Simulation summary

r²SCAN+rVV10 run on amorphous hafnium aluminum oxynitride (Hf0.58Al0.42O0.716N0.716) (remark: a learned potential made the glass) finished: density = 7.692 g/cm³, Young's modulus = 172.094 GPa, cation coordination number (mean) = 5.163, average bond length = 2.037 Å, ΔE_f = -2.499 eV per atom
r²SCAN+rVV10 run on amorphous Hf0.51Mg0.38Si0.11O1.62 (remark: a learned potential made the glass) finished: density = 6.810 g/cm³, Young's modulus = 123.081 GPa, cation coordination number (mean) = 5.476, average bond length = 2.037 Å, ΔE_f = -3.392 eV per atom
r²SCAN+rVV10 run on amorphous Se0.31Te0.28Ge0.22As0.19 (remark: a learned potential made the glass) finished: density = 4.82 g/cm³
r²SCAN+rVV10 run on non-crystalline In0.38Al0.23Si0.2Sn0.19O1.695 (remark: a learned potential made the glass) finished: density = 5.25 g/cm³
r²SCAN+rVV10 run on amorphous Sb15Ge9Te56S20 (remark: a learned potential made the glass) finished: density = 5.13 g/cm³
r²SCAN+rVV10 run on amorphous Si0.86Sr0.08Al0.06Ox (remark: a learned potential made the glass; the cells have voids) finished: density = 2.55 g/cm³
DFT (r2SCAN) run on Fe0.55P0.24Co0.21 glass (remark: a learned potential made the glass) finished: density = 7.305 g/cm³, average atomic coordination = 12.17, average bond length = 2.539 Å, ΔE_f = -0.162 eV per atom
r²SCAN+rVV10 run on amorphous Si0.3Ta0.26Hf0.25Ti0.19O2.13 (remark: a learned potential made the glass) finished: density = 5.747 g/cm³, Young's modulus = 85.619 GPa, cation coordination number (mean) = 5.165, average bond length = 1.907 Å, ΔE_f = -3.197 eV per atom
a learned potential run on amorphous Si0.45La0.32Y0.12Al0.11O1.72 finished: density = 4.172 g/cm³, number density = 69.628 atoms/nm³, mean coordination number (CN) of cations = 5.362
r²SCAN+rVV10 run on amorphous Si0.84Al0.16Ox (remark: a learned potential made the glass) finished: density = 2.311 g/cm³, Young's modulus = 69.150 GPa, cation coordination number (mean) = 4.000, average bond length = 1.639 Å, ΔE_f = -2.974 eV per atom
r²SCAN+rVV10 run on amorphous Zn0.52Ga0.48O1.24 (remark: a learned potential made the glass) finished: density = 5.257 g/cm³, Young's modulus = 92.807 GPa, cation coordination number (mean) = 4.280, average bond length = 1.928 Å, ΔE_f = -1.786 eV per atom
r²SCAN+rVV10 run on amorphous Se0.75Ge0.16Te0.09 (remark: a learned potential made the glass) finished: density = 4.371 g/cm³, Young's modulus = 14.313 GPa, average atomic coordination = 2.337, average bond length = 2.409 Å, ΔE_f = -0.054 eV per atom